| formula | space group | system | experiment | theory | remark | result |
|---|---|---|---|---|---|---|
| Ca3TaNb3N8 | R-3m | neutral Ca-site vacancy (VCa), pure-element reservoirs, 30-atom supercell | - | MACE-MPA-0 (machine-learned potential) | - | energy of formation 2.69 eV |
| Ga3AlP4 | P3m1 | Ni-for-Al substitution (NiAl) (site 1 of 2), site fraction 1/6 | - | B1WC | doubtful: the moment doesn't fit the electron count, so bands are partly filled on this k-mesh | calculated widest gap in the density of states around E_F 0.702 eV; calculated HOMO-LUMO gap 0.000 eV; total spin moment per cell 1.501 μ_B; maximum local spin moment 1.007 μ_B |
| α-Zn3P2 | - | - | band gap = 1.5 eV (300 K, direct) | DFT-LDA | - | calculated HOMO-LUMO gap 0.174 eV; calculated widest gap in the density of states around E_F 0.314 eV |
| Ba2CuGa7 | Cmm2 | Sn-for-Ga substitution (SnGa) (site 1 of 5), site fraction 1/21 | - | r2SCAN meta-GGA | - | unit-cell parameter a 6.398 angstrom; lattice constant b 6.394 angstrom; cell parameter along the c axis 10.83 angstrom; average distance from the impurity site to the 5 nearest atoms 2.812 angstrom; volumetric strain based on volume per atom 1.552 % |
| CoPtSn8 | C222 | - | - | N12 | - | atomic volume 22.3 Å³ per atom |
| TiCu2 | Cmcm | (010) surface, 4.5 Å film | - | SCAN+rVV10 | doubtful: it includes the strain energy of another functional's geometry | surface energy per unit area 1.89 J m-2 |
| tetragonal perovskite PbTiO3 | - | Ta-for-Pb substitution (TaPb), site fraction 1/8 | - | r2SCAN meta-GGA | - | unit-cell parameter a 3.906 angstrom; cell parameter along the c axis 4.287 angstrom; volumetric strain based on volume per atom -1.269 % |
| AlBiTaNbO8 | P2 | - | - | HSE06+BSE | - | E_B of the lowest-lying direct exciton 0.473 eV; E_opt (first bright exciton) 3.236 eV; strong-absorption onset (α = 10 μm⁻¹) 3.192 eV; reflectance at 589 nm 17.84 %; refractive index at a wavelength of 589 nm 2.463 |
| SrRu4Sb12 | Im-3 | In substituting for Sb, 1 in 24 | - | PET-MAD-S 1.6 (machine-learned potential) | - | substitution energy E_sub 1.01 eV |
| CaLa4Te5 | I4/mmm | (110) surface, 12.7 Å film | - | r2SCAN meta-GGA | - | surface energy per unit area 0.42 J m-2 |
| MgCu2GeTe4 | I-42m | Pb-for-Cu substitution (PbCu), site fraction 1/10 | - | r2SCAN+SOC | doubtful: it includes the strain energy of another functional's geometry | substitution energy E_sub 0.95 eV |
| Cu2O3(110) slab | Fdd2 | slab thickness = 11.2 Å | - | r2SCAN meta-GGA | doubtful: the gap is so narrow that the bands may be crossed or inverted | calculated minimum direct band gap 0.090 eV |
| PuIn(110) slab | P4/mmm | slab thickness = 8.8 Å | - | PET-OMat-S (machine-learned potential) | - | surface energy per unit area 0.87 J m-2 |
| Ta2TiSiC4(11-20) slab | P3m1 | slab thickness = 4.9 Å | - | HISS | - | electron affinity 3.88 eV |
| NbNiGe(100) slab | Pnma | slab thickness = 9.4 Å | - | PET-MAD-S 1.6 (machine-learned potential) | - | surface energy per unit area 2.73 J m-2 |
| HfZrTi2S8 | C2/m | - | - | TASK | doubtful | CBM effective mass 0.68 m0 |
| NiMn2Te4 | I4_1/amd | Al-for-Ni substitution (AlNi), site fraction 1/4 | - | r2SCAN meta-GGA | doubtful | N(E) within ~0.4 eV of E_F 0.427 states/eV per atom; spin polarisation in the vicinity of the Fermi level 74.18 %; total spin moment per cell 27.35 μ_B; maximum local spin moment 4.146 μ_B |
| Y2Ni2O5 | P4_2/m | - | - | r2SCAN meta-GGA | doubtful: two programs disagree under PBEsol | m_h* (harmonic average over directions) 8.342 m0 |
| Ru6IrAg | P4/mmm | neutral Ag-site vacancy (VAg), pure-element reservoirs, 32-atom supercell | - | DFT (PBEsol) | - | energy of formation 1.60 eV |
| MoFe3Ir12 | P4/mmm | - | - | HSE06 hybrid DFT | not the ground state; doubtful | formation energy -0.23 eV atom⁻¹ |
| AuAg | P-3m1 | neutral antisite Au on the Ag sublattice (AuAg), supercell size: 36 atoms, chemical potential limit: Au-rich | - | r2SCAN+D4 | doubtful: it includes the strain energy of another functional's geometry | energy of formation -0.16 eV |
| MnFe4Co2 | R3m | Zn-for-Co substitution (ZnCo) (site 1 of 2), 25% Zn doping | - | r2SCAN meta-GGA | - | N(E) within ~0.4 eV of E_F 0.747 states/eV per atom; spin polarisation in the vicinity of the Fermi level -59.27 %; total spin moment per cell 34.9 μ_B; maximum local spin moment 3.506 μ_B |
| Mg2CdHgTe4 | Amm2 | neutral Mg vacancy, 32-atom cell | - | DFT-LDA | doubtful: the moment doesn't fit the electron count, so bands are partly filled on this k-mesh | total spin moment per cell 0.646 μ_B; maximum local spin moment 0.081 μ_B |
| Pd4Ag5 | I4/mmm | - | - | PET-OMAD-S (machine-learned potential) | - | incompressibility 145 GPa |
| Fe7Ga | I4/mmm | neutral Ga-site vacancy (VGa), periodic cell with 32 atoms | - | r2SCAN+rVV10 | - | N(E) within ~0.4 eV of E_F 0.634 states/eV per atom; spin polarisation in the vicinity of the Fermi level -51.23 %; total spin moment per cell 72.99 μ_B; maximum local spin moment 2.860 μ_B |
| CrMoCN | P-3m1 | (11-20) surface, 4.1 Å film | - | r2SCAN+rVV10 | - | N(E) within ~0.2 eV of E_F 0.719 states/eV per atom |
| BiGaO3 | P2_1/c | neutral Ga-site vacancy (VGa), periodic cell with 40 atoms | - | AM05 | - | total spin moment per cell 1 μ_B; maximum local spin moment 0.161 μ_B |
| LiBi3O4At2 | Amm2 | - | - | DFT (PBEsol) | without LO-TO splitting | highest optical phonon frequency at Γ 492 cm-1 |
| Ca2Pt2In | C2/c | (100) surface, 4.8 Å film | - | optB88-vdW | - | N(E) within ~0.2 eV of E_F 0.540 states/eV per atom |
| C11b Ti2Pd(101) slab | - | slab thickness = 5.9 Å | - | r2SCAN+SOC | - | N(E) within ~0.2 eV of E_F 1.204 states/eV per atom |
| RhPtNiAl3 | P4mm | - | - | HSE06 hybrid DFT | - | N(E) within ~0.4 eV of E_F 0.257 states/eV per atom |
| SrCa2Au | P4/mmm | - | - | r2SCAN+rVV10+SOC | - | N(E) within ~0.4 eV of E_F 0.835 states/eV per atom |